Simulation summary

[DFT (r2SCAN)] Ga3 Ni4 Si1 (space group R3, No. 146): imaginary part of the interband dielectric function at 0.5 eV = 9.0, imaginary part of the interband dielectric function at 0.75 eV = 23, imaginary part of the interband dielectric function at 1 eV = 31, imaginary part of the interband dielectric function at 1.25 eV = 26, imaginary part of the interband dielectric function at 1.5 eV = 21, imaginary part of the interband dielectric function at 2 eV = 25
[DFT (r2SCAN)] Sr2Pd2Al (space group C2/c): imaginary part of the interband dielectric function at 3 eV = 5.4, imaginary part of the interband dielectric function at 5 eV = 3.9
[DFT (r2SCAN)] CaAu8In3 (space group R3m): imaginary part of the interband dielectric function at 0.5 eV = 106, imaginary part of the interband dielectric function at 0.75 eV = 50, imaginary part of the interband dielectric function at 1 eV = 32, imaginary part of the interband dielectric function at 1.25 eV = 32, imaginary part of the interband dielectric function at 1.5 eV = 26, imaginary part of the interband dielectric function at 2 eV = 15
[DFT (r2SCAN)] As1 Lu4 S3 (space group I4/mmm, No. 139): imaginary part of the interband dielectric function at 0.5 eV = 17, imaginary part of the interband dielectric function at 0.75 eV = 4.2, imaginary part of the interband dielectric function at 1 eV = 1.9, imaginary part of the interband dielectric function at 1.25 eV = 1.2, imaginary part of the interband dielectric function at 1.5 eV = 1.2, imaginary part of the interband dielectric function at 2 eV = 1.2
[DFT (r2SCAN)] Ba2 Bi1 Pd3 Sn4 (space group P-4m2, No. 115): imaginary part of the interband dielectric function at 0.5 eV = 65, imaginary part of the interband dielectric function at 0.75 eV = 42, imaginary part of the interband dielectric function at 1 eV = 35, imaginary part of the interband dielectric function at 1.25 eV = 24, imaginary part of the interband dielectric function at 1.5 eV = 20, imaginary part of the interband dielectric function at 2 eV = 14
[DFT (r2SCAN)] La3 Y1 (space group Cmmm, No. 65): imaginary part of the interband dielectric function at 3 eV = 8.2, imaginary part of the interband dielectric function at 5 eV = 2.9
[DFT (r2SCAN)] Os1 Tc1 (space group P-6m2, No. 187): imaginary part of the interband dielectric function at 3 eV = 39, imaginary part of the interband dielectric function at 5 eV = 15
[DFT (r2SCAN)] Au1 Cu2 Sc1 (space group Pmmn, No. 59): imaginary part of the interband dielectric function at 3 eV = 13, imaginary part of the interband dielectric function at 5 eV = 11
[DFT (r2SCAN)] DyBe13 (space group Fm-3c): imaginary part of the interband dielectric function at 3 eV = 13, imaginary part of the interband dielectric function at 5 eV = 12
[DFT (r2SCAN)] Ni7SnP2 (space group I4/mmm): imaginary part of the interband dielectric function at 0.5 eV = 56, imaginary part of the interband dielectric function at 0.75 eV = 52, imaginary part of the interband dielectric function at 1 eV = 37, imaginary part of the interband dielectric function at 1.25 eV = 31, imaginary part of the interband dielectric function at 1.5 eV = 24, imaginary part of the interband dielectric function at 2 eV = 16
[DFT (r2SCAN)] CoPtGe2 (space group P21/m): imaginary part of the interband dielectric function at 0.5 eV = 15, imaginary part of the interband dielectric function at 0.75 eV = 16, imaginary part of the interband dielectric function at 1 eV = 20, imaginary part of the interband dielectric function at 1.25 eV = 20, imaginary part of the interband dielectric function at 1.5 eV = 25, imaginary part of the interband dielectric function at 2 eV = 22
[DFT (r2SCAN)] Ir2 Mn1 Ni1 (space group P4/mmm, No. 123): imaginary part of the interband dielectric function at 3 eV = 24, imaginary part of the interband dielectric function at 5 eV = 6.0
[DFT (r2SCAN)] Ca2 Cu3 Ge4 Zn1 (space group P-4m2, No. 115): imaginary part of the interband dielectric function at 3 eV = 13, imaginary part of the interband dielectric function at 5 eV = 7.6
[DFT (r2SCAN)] Al2 C2 Ta3 Ti1 (space group P3m1, No. 156): imaginary part of the interband dielectric function at 0.5 eV = 46, imaginary part of the interband dielectric function at 0.75 eV = 27, imaginary part of the interband dielectric function at 1 eV = 23, imaginary part of the interband dielectric function at 1.25 eV = 22, imaginary part of the interband dielectric function at 1.5 eV = 22, imaginary part of the interband dielectric function at 2 eV = 16
[DFT (r2SCAN)] B10 Ca2 Rh1 (space group Pbam, No. 55): imaginary part of the interband dielectric function at 0.5 eV = 12, imaginary part of the interband dielectric function at 0.75 eV = 11, imaginary part of the interband dielectric function at 1 eV = 9.4, imaginary part of the interband dielectric function at 1.25 eV = 8.7, imaginary part of the interband dielectric function at 1.5 eV = 7.2, imaginary part of the interband dielectric function at 2 eV = 12
[DFT (r2SCAN)] Zr4GaP (space group P4/mcc): imaginary part of the interband dielectric function at 0.5 eV = 63, imaginary part of the interband dielectric function at 0.75 eV = 46, imaginary part of the interband dielectric function at 1 eV = 38, imaginary part of the interband dielectric function at 1.25 eV = 30, imaginary part of the interband dielectric function at 1.5 eV = 25, imaginary part of the interband dielectric function at 2 eV = 20
[DFT (r2SCAN)] As1 Pd1 Sr1 (space group P63/mmc, No. 194): imaginary part of the interband dielectric function at 3 eV = 5.7, imaginary part of the interband dielectric function at 5 eV = 4.6
[DFT (r2SCAN)] Au1 Cu1 Si1 (space group F-43m, No. 216): imaginary part of the interband dielectric function at 3 eV = 4.5, imaginary part of the interband dielectric function at 5 eV = 4.5
[r2SCAN+rVV10] Pd1 Te5 Y6 (space group C2/m, No. 12): imaginary part of the interband dielectric function at 3 eV = 5.6, imaginary part of the interband dielectric function at 5 eV = 9.0
[DFT (r2SCAN)] Ga8 Ru1 U2 (space group P4/mmm, No. 123): imaginary part of the interband dielectric function at 0.5 eV = 47, imaginary part of the interband dielectric function at 0.75 eV = 36, imaginary part of the interband dielectric function at 1 eV = 43, imaginary part of the interband dielectric function at 1.25 eV = 33, imaginary part of the interband dielectric function at 1.5 eV = 28, imaginary part of the interband dielectric function at 2 eV = 23
[DFT (r2SCAN)] Hf1 Mg1 Sc2 (space group R-3m, No. 166): imaginary part of the interband dielectric function at 3 eV = 10, imaginary part of the interband dielectric function at 5 eV = 5.4
[DFT (r2SCAN)] Ge2 La1 Mg1 Rh1 (space group I-4m2, No. 119): imaginary part of the interband dielectric function at 3 eV = 11, imaginary part of the interband dielectric function at 5 eV = 11
[DFT (r2SCAN)] La2Pt4ZnAl3 (space group P-4m2): imaginary part of the interband dielectric function at 3 eV = 8.3, imaginary part of the interband dielectric function at 5 eV = 7.2
[DFT (r2SCAN)] Ga1 Mg3 Zn8 (space group R3m, No. 160): imaginary part of the interband dielectric function at 3 eV = 8.7, imaginary part of the interband dielectric function at 5 eV = 1.6
[DFT (r2SCAN)] Co1 Ga1 Rh1 Zr1 (space group F-43m, No. 216): imaginary part of the interband dielectric function at 3 eV = 17, imaginary part of the interband dielectric function at 5 eV = 13
[DFT (r2SCAN)] Zr5ZnAl4 (space group P4/mmm): imaginary part of the interband dielectric function at 3 eV = 15, imaginary part of the interband dielectric function at 5 eV = 9.3
[DFT (r2SCAN)] Ba2Rh2Zn (space group Immm): imaginary part of the interband dielectric function at 0.5 eV = 21, imaginary part of the interband dielectric function at 0.75 eV = 22, imaginary part of the interband dielectric function at 1 eV = 29, imaginary part of the interband dielectric function at 1.25 eV = 26, imaginary part of the interband dielectric function at 1.5 eV = 20, imaginary part of the interband dielectric function at 2 eV = 14
[DFT (r2SCAN)] Ca2Rh3Ir3B4 (space group P2/m): imaginary part of the interband dielectric function at 0.5 eV = 31, imaginary part of the interband dielectric function at 0.75 eV = 27, imaginary part of the interband dielectric function at 1 eV = 24, imaginary part of the interband dielectric function at 1.25 eV = 18, imaginary part of the interband dielectric function at 1.5 eV = 15, imaginary part of the interband dielectric function at 2 eV = 15
[DFT (r2SCAN)] Ca5Ni4 (space group C2/m): imaginary part of the interband dielectric function at 0.5 eV = 47, imaginary part of the interband dielectric function at 0.75 eV = 30, imaginary part of the interband dielectric function at 1 eV = 25, imaginary part of the interband dielectric function at 1.25 eV = 22, imaginary part of the interband dielectric function at 1.5 eV = 18, imaginary part of the interband dielectric function at 2 eV = 15
[DFT (r2SCAN)] In4 Ti2 Zr1 (space group I4/mmm, No. 139): imaginary part of the interband dielectric function at 0.5 eV = 36, imaginary part of the interband dielectric function at 0.75 eV = 29, imaginary part of the interband dielectric function at 1 eV = 25, imaginary part of the interband dielectric function at 1.25 eV = 22, imaginary part of the interband dielectric function at 1.5 eV = 21, imaginary part of the interband dielectric function at 2 eV = 19
[DFT (r2SCAN)] Ag5 In1 Sr1 (space group I-4m2, No. 119): imaginary part of the interband dielectric function at 3 eV = 5.4, imaginary part of the interband dielectric function at 5 eV = 4.4
[DFT (r2SCAN)] Sb1 Sn5 (space group P6/mmm, No. 191): imaginary part of the interband dielectric function at 0.5 eV = 128, imaginary part of the interband dielectric function at 0.75 eV = 35, imaginary part of the interband dielectric function at 1 eV = 22, imaginary part of the interband dielectric function at 1.25 eV = 42, imaginary part of the interband dielectric function at 1.5 eV = 34, imaginary part of the interband dielectric function at 2 eV = 29